Bi2In3Ba2 in C2/m, No. 12 / r²SCAN+rVV10 / Bader partial charge averaged over Ba sites 1.25 e / Bader partial charge averaged over In sites -0.23 e / Bader partial charge averaged over Bi sites -0.90 e
LaPd2Zn3 in P6/mmm / r2SCAN / Zn quadrupolar coupling constant C_Q (absolute value) 16.5 MHz / highest-frequency Zn NQR line 4.52 MHz
SnZnK2Se4 in I-42m, No. 121 / r²SCAN+rVV10 / ΔH_f -1.01 eV per atom
PuCoBaS3 in Cmcm, No. 63 / r2SCAN / free-carrier plasma frequency 0.79 eV / r.m.s. Fermi speed 1.55 ×10⁵ m/s / ρ_0 × λ 141 ×10⁻¹⁶ Ω m² / ω_p,min 0.24 eV / largest intraband plasma frequency 1.29 eV / resistivity scaling figure of merit ρλ for the best axis 55.1 ×10⁻¹⁶ Ω m²